DFT results

Calculations on Br1 Cl5 Fr2 Mn2 (Amm2) (+2.4% uniaxial strain along [100]) with AM05+U (remark: not the ground state) yield a magnetic moment per atom of 1.00 μB per atom.
Calculations on K1 O4 Rb2 Tc1 (I4̄) (at 2.5 GPa) with r2SCAN yield a static dielectric constant of 7.3.
With PBEsol, we obtain for Li1 Se2 (P2₁/c) (remark: without LO-TO splitting) an ω_max(Γ) of 358 cm^-1.
Calculations on ZrV2O4 (Imma) with optPBE-vdW yield a magnetic moment per atom of 0.00 μB per atom.
With LDA, we obtain for Ga5 Pd1 Sc1 (P4/mmm) a formation energy per atom of -0.53 eV atom⁻¹.
With SCAN+rVV10, we obtain for Li3Hf2ZrSe6 (P-31m) a V/N of 19.5 Å³/atom.
With PBEsol, we obtain for Br4 K2 Rb1 Tl1 (P2/m) a V/N of 36.3 Å³/atom.
With PBEsol, we obtain for NbNiGe (P4/nmm) a V/N of 14.0 Å³/atom.
With PBEsol on HSE06 bands + SOC, we obtain for Al1 P1 Si1 (R3m) a μ_n (directional avg., T = 300 K) of 283.5 cm2/V·s, an electron mobility in the ab plane at room temperature of 352.2 cm2/V·s, a c-axis component of the electron mobility tensor at room temperature of 146.0 cm2/V·s, a hole mobility μ_h at room temperature (averaged over directions) of 195.5 cm2/V·s, a hole mobility in the ab plane at room temperature of 254.4 cm2/V·s and a c-axis hole mobility at room temperature of 77.81 cm2/V·s.
With r2SCAN, we obtain for Ag1 Ge1 In1 Te4 (I4̄) a hole effective mass m_h* harmonically averaged over directions of 0.268 m0, a G_VRH of 12.37 GPa, an isotropic Young's modulus in the Voigt–Reuss–Hill (VRH) scheme of 31.88 GPa, an elastic tensor component C11 of 37.95 GPa, an elastic tensor component C12 of 13.00 GPa and an elastic tensor component C13 of 22.71 GPa.
Calculations on Al2 Li2 Se1 Te3 (C2) with HSE06 yield a V/N of 28.1 Å³/atom.
Calculations on rhombohedral KNbO₃ (R3m) with r2SCAN yield a calculated E_gap of 2.71 eV.